[rev-vdW-DF2] Ge(100)-(2×1), with one OH and one H on each dimer, and every OH on the same side of the row, band of the N-C stretch of CH3 bonded to N (mixed with the N-C stretch of CH2 bonded to C and N; the higher in wavenumber of 2 such; 3 modes per cell) at the reacting site after the step O-H* + Hf(NEtMe)4 → O-Hf(NEtMe)3* + HNEtMe, 1.3 nm² cell (remark: not checked against measurements; the product may have lower forms): absolute IR intensity A per cell (E-field perpendicular to the surface) = 32 km/mol
[r²SCAN+rVV10] hydroxylated α-Al2O3(0001) (15.3 bridging OH/nm²), band of the Al-O stretch of OH bonded to two Al and Mo (mixed with the Al-O stretch of O bonded to two Al and Mo; one mode per cell) at the reacting site after the step O-H* + O-MoF5* → (O)2MoF4* + HF (earlier: MoF6 binds at O-H and loses F as HF), lateral cell size 1.4 nm² (remark: not checked against measurements; the product may have lower forms; less sure, as it couples to atoms that were held): absolute IR intensity A per cell (E-field perpendicular to the surface) = 5.1 km/mol
[PBEsol] α-cristobalite SiO2(101) with 4.9 single silanols per nm², band of the O-H stretch of OH bonded to Si (one mode per cell) at the reacting site after the step O-Ru(C5H5)* + H2O → O-Ru(OH)* + CpH (earlier: RuCp2 binds at O-H and loses Cp as CpH), 1.6 nm² cell (remark: not checked against measurements; the product may have lower forms): absolute IR intensity A per cell (E-field perpendicular to the surface) = 16 km/mol
[rev-vdW-DF2] clean (-111) facet of m-ZrO2, band of the rock of CH3 bonded to N (mixed with the antisymmetric N-C stretch of CH3 bonded to N; the 2nd highest in wavenumber of 3 such; 3 modes per cell) at the reacting site after the step SiMe3(NMe2) → SiMe3* + NMe2*, lateral cell size 1.3 nm² (remark: not checked against measurements; the product may have lower forms): absolute IR intensity A per cell (E-field perpendicular to the surface) = 4.5 km/mol
[rev-vdW-DF2] amorphous InGaZnO4 surface carrying 6.9 × 10¹⁴ OH/cm², band of the rock of CH3 bonded to C (mixed with the twist of CH2 bonded to C and Zn; the higher in wavenumber of 2 such; one mode per cell) at the reacting site before the step O-H* + O-ZnEt* → (O)2Zn* + C2H6 (earlier: ZnEt2 binds at O-H and loses Et as C2H6), lateral cell size 1.2 nm² (remark: not checked against measurements; one small patch, and a learned potential made the glass): absolute IR intensity A per cell (E-field perpendicular to the surface) = 0.0 km/mol
[PBEsol] OH-modified Si(111) with one Si–OH bond at every surface Si atom, band of the symmetric Si-O stretch of O bonded to two Si (mixed with the symmetric Si-C stretch of CH3 bonded to Si; one mode per cell) at the reacting site after the step O-H* + SiMe3(NMe2) → O-SiMe3* + HNMe2, lateral cell size 1.2 nm² (remark: not checked against measurements; an idealized termination; the product may have lower forms; rough, from few k-points): absolute IR intensity A per cell (E ∥ surface, both directions summed) = 1.0 km/mol
[rev-vdW-DF2] (0001) surface of β-Si3N4 bearing 6.0 NH2 and 6.0 NH per square nanometer, band of the scissor of NH2 bonded to Si (one mode per cell) at the reacting site after the step N-Hf(NH2)(NMe2)2* + NH3 → N-Hf(NH2)2(NMe2)* + HNMe2 (earlier: Hf(NMe2)4 binds at N-H and loses NMe2 as HNMe2, then NH3 replaces the grafted group's NMe2 with NH2, releasing HNMe2), lateral cell size 1.5 nm² (remark: not checked against measurements; the product may have lower forms): absolute IR intensity A per cell (E-field perpendicular to the surface) = 3.1 km/mol
[PBEsol] clean Ir(111), band of the Ir-Si stretch of Si bonded to three C and Ir (mixed with the skeletal bend at Si bonded to three C and Ir; one mode per cell) at the reacting site before the step Cl* + SiMe3* → SiMe3Cl (earlier: SiMe3Cl dissociates at its bond to Cl), lateral cell size 1.0 nm² (remark: not checked against measurements): absolute IR intensity A per cell (E-field perpendicular to the surface) = 11 km/mol